## β-gallium oxide, defect pair of a Li substitutional on Ga and a F substitutional on O, charge 0, spin 1/2, on the Ga site with 4 O at a mean 1.84 Å and the O site with 3 Ga at a mean 1.91 Å, about C1 symmetry, nucleus: Ga with 4 O at 1.82 to 1.86 Å, 3.31 Å from the atom with the most spin
DD-PBE0 on HSE06 geometries results
C_Q(⁶⁹Ga): 16.4 MHz
Voronoi spin population of the atom: -0.002 electrons

## H2(ads) → 2 H(ads) on Al-terminated Al3Ti(110), Cl precoverage 11.4 nm⁻², A = 1.4 nm²
RPBE//rev-vdW-DF2 results
remark: not checked against measurements; the surface itself rearranges; an adsorbed state may be short-lived; the layer rearranges into a lower form than its reference; the layer has a lower arrangement that the search missed; may include a further rebuilding of the surface
ΔE_r (each adsorbed species calculated separately): -0.26 eV

## the gas-phase dissociative electron attachment e⁻ + CrCpF → CrF + Cp⁻
B2GP-PLYP-D3(BJ)//ωB97X-D3(BJ) results
remark: not checked against measurements
thermodynamic threshold energy at 0 K: 1.45 eV

## Σ3 (22-1)/(001)[1-10] asymmetric tilt grain boundary in fcc Cu, normal tension at 0 K, lateral dimensions held fixed, 42-site periodic bicrystal, 2.5 Å narrowest, boundaries 13 Å apart, 450 eV basis cutoff, strain taken against the clean bicrystal's length
r2SCAN results
most-stretched Cu–Cu bond length at 0% strain: 2.64 Å
maximum void radius (center to nearest nucleus) at 0% strain: 1.8 Å

## gallium nitride (P63mc), In substituting for Ga at an a-type threading edge dislocation (TED), Burgers vector 1/3⟨11-20⟩, line along [0001], glide plane (1-100), core structure: 8 ring, one defect per 10.4 Å of line
dielectric-dependent r2SCAN hybrid on r2SCAN geometries results
remark: the same calculation in r2SCAN missed its lab check in Si; the clean core has a lower form, which was corrected for
defect–dislocation binding energy for q = 0, positive for attraction: 1.41 eV

## MgF2 surface with (110) orientation, reaction Mg* + 2 F* + CH3SH(g) → Mg vacancy + MgF(SCH3)(g) + HF(g) at a top Mg atom (originally bonded to 5 F), cell area 1.58 nm²
rev-vdW-DF2//r2SCAN+rVV10 results
remark: r2SCAN+rVV10 missed its lab check on which materials etch
overall reaction energy per removed atom: 6.13 eV

## nickel monoaluminide (Pm-3m), silver atoms randomly occupying aluminum lattice sites, Al-site fraction 6%, overall site fraction 2.8/100, no phonons, direction-averaged
LDA + Kubo-Greenwood on PBEsol geometries results
ρ_0: 5.5 μΩ-cm
ratio of residual resistivity ρ_0 to defect content: 1.9 μΩ cm per % of sites

## heavily Ga-doped Si3Ge (P-4m2) with 0.694% substitution on the Si sublattice (2.5×10²⁰ cm⁻³), chemically ordered alloy, neutral supercell dopants, site coordinated by 2 Si + 2 Ge, host r2SCAN lattice constants, mm2 site symmetry, SOC neglected
TASK on r2SCAN geometries results
remark: not checked against measurements; another form is close in energy, and other methods may prefer it
Fermi-surface band velocity as a fraction of the undoped band's, corrected for folding by the dopant superlattice: 0.98
unfolded spectral weight at the Fermi wave vector k_F: 94 %
Ga character of the band at the Fermi surface: 2.2 %
fraction of the band on the replaced host atom prior to doping, at the Fermi surface: 0.5 %

## gaseous Ni(EtCp)F, name: (ethylcyclopentadienyl)fluoronickel
binary-encounter-Bethe (BEB) theory on G0W0 levels//ωB97X-D3(BJ) results
remark: not checked against measurements
total electron-impact ionization cross section Q_ion(10 eV): 0.190 Å²
total electron-impact ionization cross section Q_ion(12 eV): 0.730 Å²
total electron-impact ionization cross section Q_ion(15 eV): 2.42 Å²
total electron-impact ionization cross section Q_ion(20 eV): 6.35 Å²
total electron-impact ionization cross section Q_ion(30 eV): 12.6 Å²
total electron-impact ionization cross section Q_ion(50 eV): 18.6 Å²

## monoclinic zirconia, defect pair of a Nb substitutional on Zr and a Cl substitutional on O, charge -1, spin 1/2, on the O site with 3 Zr at a mean 2.09 Å, about C1 symmetry, nucleus: O with 3 Zr at 2.09 to 2.26 Å and 1 Nb at 2.18 Å, 2.18 Å from the atom with the most spin
r2SCAN on HSE06 geometries results
¹⁷O quadrupolar coupling constant C_Q: -1.70 MHz
Voronoi spin population of the atom: 0.033 electrons

## the product complex of the gas-phase ligand exchange AlHF2 + SiH4 → AlH2F + SiH3F, singlet
ωB97X-D3(BJ) results
Al-F bond length (bond that breaks during the reaction): 1.99 Å
aluminum-fluorine bond order from Mayer analysis for the bond that the reaction breaks: 0.34
Si-H bond length (bond that breaks during the reaction): 4.06 Å
silicon-hydrogen bond order from Mayer analysis for the bond that the reaction breaks: 0.00
Al–H distance (bond formed in the reaction): 1.58 Å
Al-H MBO (bond formed on reaction): 0.96

## amorphous Na2Si2O5, one H2 molecule, at one cell's bottleneck, in a ring of 3 Na, 3 Si and 6 O atoms, centred 0.63 Å from the nearest atom of the undisturbed glass, closest contact H to O 1.94 Å
rev-vdW-DF2 on r2SCAN+rVV10 geometries results
remark: not checked against measurements; a learned potential made the glass; bonds of the glass change; the top is approximate, as no saddle converged
E_a for permeation (highest transition state on the easiest route through the glass vs. the free gas): 0.89 eV
diffusion energy barrier ΔE_diff (top of the easiest pathway through the glass, with the lowest-energy site as zero): 0.97 eV

## glassy In2O3, O atom (bonded to 4 In; 3.93 Å from the defect) at interstitial H (charge +1; as a hydroxyl; nearest metals In at 2.5 Å, In at 2.6 Å, In at 2.7 Å, In at 2.8 Å and In at 2.9 Å)
LAK on r2SCAN geometries results
remark: such values missed their lab check; a learned potential made the glass
C_Q(¹⁷O): -2.72 MHz

## low-density a-InGaZnO4 (ρ = 5.24 g/cm³), In atom (neighbours O at 2.05, 2.14 and 2.16 Å; H at 1.91 Å; nearest metal Zn at 2.81 Å; 1.48 Å from the defect) at an O vacancy holding one H (charge 0; as H on metal; the missing O was bonded to 1 In, 1 Ga and 1 Zn; nearest metals In at 1.5 Å, Ga at 1.8 Å, Zn at 2.2 Å, Zn at 3.4 Å and Zn at 3.5 Å)
LAK on r2SCAN geometries results
remark: a learned potential made the glass; this form is never the stable one in HSE06
local s spin magnetization inside the PAW sphere: 0.021 electrons
p-electron spin moment of the atom within its PAW sphere: 0.037 electrons
atomic d spin population ρ_d within the PAW radius: 0.015 electrons

## nitrogen substituting for oxygen near the interface of amorphous Al2O3 on amorphous InGaZnO4, at a depth of 2.6 Å in amorphous Al2O3 from interface 2, 2-fold coordinated by Al
TASK results
remark: one site in one model; not converged with the cell's size; its depth differs with its charge; the same calculation in HSE06 missed its lab check
U_eff = E(q+1) + E(q−1) − 2E(q) at q = +2: 0.73 eV
U_eff = E(q+1) + E(q−1) − 2E(q) at q = +1: 0.53 eV

## the reaction chd* → cyclo[CH2CHCHCHCHCH]* + H* on Rh(111) precovered with 6.0 Cl per nm², 1.01 nm² cell, chd: 1,3-cyclohexadiene
RPBE//rev-vdW-DF2 results
remark: the layer rearranges into a higher form than its reference, and a lower one may exist; the clean surface's value is doubtful
transition-state destabilization relative to the clean surface, both energies referenced to the gas (positive = less stable): 1.70 eV